Simulation summary

compound	case	method	remark	result
a free-standing (001) film of 6 cation layers cut from monoclinic (P21/c) ZrO2	2×1 cell, bare, doped with 1 Ti for Zr per 54 Å² cell, dopants in the middle layers	r2SCAN+rVV10	not checked against measurements	average change in bond vectors upon doping, cation layer 1 counted inward from the surface, mean over both sides 0.04 Å; average change in bond vectors upon doping, cation layer 2 counted inward from the surface, mean over both sides 0.07 Å; average change in bond vectors upon doping, cation layer 3 counted inward from the surface, mean over both sides 0.10 Å
m-HfO$_2$ (-111) slab in vacuum (P21/c, 6 cation layers)	bare, Ta_Hf (1) and N_O (1) per 44 Å² cell, both in the first subsurface cation layer	r2SCAN+rVV10	not checked against measurements	mean doping-induced bond-vector change in cation layer 1 from the dopant-side face 0.07 Å; mean doping-induced bond-vector change in cation layer 2 from the dopant-side face 0.09 Å; mean doping-induced bond-vector change in cation layer 3 from the dopant-side face 0.04 Å; mean doping-induced bond-vector change in cation layer 4 from the dopant-side face 0.02 Å; mean doping-induced bond-vector change in cation layer 5 from the dopant-side face 0.01 Å; mean doping-induced bond-vector change in cation layer 6 from the dopant-side face 0.01 Å